| compound | symmetry | functional | E$_f$ [eV per atom] |
|---|---|---|---|
| BiSbS$_4$ | P$\bar{6}$m2 | PET-MAD-S 1.6 (machine-learned potential) | 0.06 |
| In$_3$GaSe$_4$ | P3m1 | DFT (LDA) | -0.49 |
| YGaAlN$_3$ | P3m1 | PET-OMat-S (machine-learned potential) | -0.85 |
| Hf$_2$GeSiO$_8$ | Pmmm | SevenNet-l3i5 (machine-learned potential) | -2.70 |